compound	space group	case	functional	result
D019 WIr3	No. 194	Lu incorporated on the W sublattice (Lu_W), 1 in 6	r2SCAN+SOC	density of states within about 0.4 eV of the Fermi level 0.451 states/eV per atom
Hf4FeIr3	No. 139	neutral vacancy on the Ir sublattice (V_Ir) (8-fold site), 32-atom cell	r2SCAN+rVV10	density of states within about 0.4 eV of the Fermi level 0.548 states/eV per atom; spin polarisation near the Fermi level 25.61 %; largest spin moment on one atom 1.968 μB